Calculations on C16H16Cl2GaNO3 (space group P-1) with r2SCAN+rVV10 yield a calculated band gap of 1.84 eV.
Calculations on the rubidium holmium selenide RbHoSe2 (space group R-3m) with HSE06 (remark: 4f levels left out) yield a calculated band gap of 2.72 eV.
With HSE06, we obtain for Pt2NiSn intermetallic (space group P4/mmm) a calculated band gap of 0.00 eV.
Calculations on the magnesium manganese tungsten oxide Mg2MnWO6 (space group R3) with HSE06 yield a calculated band gap of 3.24 eV.
With HSE06, we obtain for Mg2GeS4 (space group I-42m) a calculated band gap of 4.05 eV.
Calculations on the yttrium platinum indium silicide Y2Pt4InSi3 (space group P-4m2) with r2SCAN yield a calculated band gap of 0.00 eV.
With HSE06, we obtain for C6H8AgBrN2 (space group P21/c) a calculated band gap of 3.74 eV.
With r2SCAN+U, we obtain for LaTi4P6O24 (space group P1) a calculated band gap of 0.51 eV.
Calculations on Fe2MnGa (space group Immm) with r2SCAN yield a calculated band gap of 0.00 eV.
Calculations on Rb2PmYSe4 (space group P2/m) with HSE06 (remark: 4f levels left out) yield a calculated band gap of 2.69 eV.
Calculations on BaIn11Sn intermetallic (space group C2/m) with r2SCAN yield a calculated band gap of 0.00 eV.
Calculations on ordered In0.2Ga0.4Al0.4 (space group C2/m) with r2SCAN yield a calculated band gap of 0.00 eV.
Calculations on CaNi2Al3 intermetallic (space group P6/mmm) with r2SCAN yield a calculated band gap of 0.00 eV.
Calculations on the barium gold indium oxide Ba2AuInO4 (space group P4/mmm) with HSE06 yield a calculated band gap of 2.77 eV.
Calculations on RhICl2 (space group C2/m) with r2SCAN+rVV10 yield a calculated band gap of 1.14 eV.
Calculations on AuRb4I2Cl (space group P2/m) with HSE06 yield a calculated band gap of 3.96 eV.
With HSE06, we obtain for the barium iron titanium oxide Ba2Fe2Ti4O13 (space group C2/m) a calculated band gap of 3.83 eV.
With HSE06, we obtain for KAg2MoCl8 (space group P-1) a calculated band gap of 0.00 eV.
With r2SCAN+rVV10, we obtain for the cesium mercury sulfide Cs2Hg6S7 (space group P42nm) a calculated band gap of 0.97 eV. When it is measured, the band gap is 1.64 eV (direct).
Calculations on C5H8O5Zn (space group P21/c) with r2SCAN+rVV10 yield a calculated band gap of 4.71 eV.
With r2SCAN, we obtain for V10Ge6B (space group P-31m) a calculated band gap of 0.00 eV.
Calculations on the holmium manganese silicide HoMn2Si2 (space group I4/mmm) with r2SCAN (remark: 4f levels left out) yield a calculated band gap of 0.00 eV.
With HSE06, we obtain for Y3Li4SbS8 (space group R-3m) a calculated band gap of 2.30 eV.
Calculations on NaSrVS4 (space group P21/m) with HSE06 yield a calculated band gap of 2.12 eV.